Computed values

Fe6WO12 (R-3) by HSE => total magnetic moment per atom 0.00 μB/atom
Cs2HgTe (Fm-3m) by r2SCAN+rVV10 => total magnetic moment per atom 0.00 μB/atom
InMo6O6 (P-31m) by r²SCAN => total magnetic moment per atom 0.00 μB/atom
CrIr2Ag (C2/m) by r²SCAN => total magnetic moment per atom 0.00 μB/atom
Y7Ge (P63/mmc) by r²SCAN (remark: the magnetic order is undecided) => total magnetic moment per atom 0.18 μB/atom
CdIn4I6 (P4/mnc) by HSEsol => total magnetic moment per atom 0.00 μB/atom
YMo2N3 (P4/mmm) by r²SCAN => total magnetic moment per atom 0.00 μB/atom
Nb3V2Te4 (C2/m) by r²SCAN => total magnetic moment per atom 0.00 μB/atom
TiCF7 (P1) by r2SCAN+U+rVV10 => total magnetic moment per atom 0.00 μB/atom
CdZn4Te5 (I-4m2) by r²SCAN => total magnetic moment per atom 0.00 μB/atom
K3SbSe4 (R3c) by r2SCAN+rVV10 => total magnetic moment per atom 0.00 μB/atom
Cu2TaAl (Cm) by r²SCAN => total magnetic moment per atom 0.00 μB/atom
Ti3Si (P42/n) by GGA-PBEsol => total magnetic moment per atom 0.00 μB/atom
SrYO(BO3) (Amm2) by r²SCAN => total magnetic moment per atom 0.00 μB/atom
CaSmNiFeO6 (Pc) by r2SCAN+U (remark: 4f moments left out) => total magnetic moment per atom 0.50 μB/atom
MgAlGeN3 (R3m) by r²SCAN => total magnetic moment per atom 0.00 μB/atom